Calculated properties

We ran r2SCAN+rVV10 on the (010) surface of Hf6CoPd2 (space group Amm2) (13.7 Å film) and found that its WF is 4.3 eV.
When a (001) slab of orthorhombic Ni3Rh2 (space group Immm) (6.4 Å thin film) is calculated with SOGGA (remark: doubtful: it includes the strain energy of another functional's geometry), the surface energy is 2.6 J/m^2.
When monoclinic CO5Sc5 (space group C2/m) is calculated with DFT-HSE06, the calculated energy gap is 0.0 eV.
When I at the Te position (ITe) in tetragonal Bi2O2Te (space group I4/mmm) (site fraction 1/5) is calculated with DFT-HSE06, the calculated largest energy gap near the Fermi level is 0.588 eV and the calculated energy of the lowest unoccupied state relative to the highest occupied state is 0.000 eV.
When Ga at the Au position (GaAu) in tetragonal Au4Cu4Ge (space group I4/mmm) (site fraction 1/12) is calculated with DFT-HSE06, the mean density of states in a window of roughly ±0.4 eV centred on E_F is 0.253 states/eV per atom.
When orthorhombic CaCu2Mg5 (space group Immm) is calculated with HSEsol, the cell volume per atom is 22 Å³/atom.
When Hg substituting for Ga (next to 4 Co and 4 Fe) in FeCo3Ga4 (space group P4/mmm) (1 in 16) is calculated with PET-OMat-S (machine-learned potential), the energy of substitution is 2.0 eV.
We ran DFT (LDA) on a neutral missing P atom (VP) (next to 2 Al and 2 Ga) in monoclinic Al3As6Ga5P2 (space group Pm) (supercell size: 32 atoms) (remark: doubtful) and found that its total spin moment m_s of the cell is 0.317 μ_B and its maximum local spin moment is 0.029 μ_B.